Computed values

AlNNd₂O₅Ti (No. 11), gap: G0W0 by derived from HSE06, and from the Bethe-Salpeter equation (on r²SCAN's bands, from G0W0's gap), with any spin-orbit correction -> E_opt (lowest bright exciton, with any SOC correction) 3.33 eV
MgC₂ (magnesium dicarbide) (No. 136) by r2SCAN -> formation energy from the elements 0.31 eV atom⁻¹ [experimental value: formation enthalpy = 21 kcal/mol (298 K)]
Ir₂KNiS₆ (No. 162) by r2SCAN (remark: the magnetic order is undecided) -> maximum local moment m_max 0.27 μB, saturation magnetization 0.05 T, absolute spin polarisation at the Fermi level 86 %, energy advantage of parallel spin alignment over the best alternative arrangement -2 meV per magnetic atom
Cs2MgCdBr6 (Fm-3m), temperature: 600, bands: hse06, doping: 21 by Boltzmann transport with scattering in proportion to the density of states (r²SCAN's bands fitted to HSE06's, with spin-orbit coupling) -> S (p-type, 10²¹ cm⁻³, 600 K, 1/τ ∝ DOS) 73 μV/K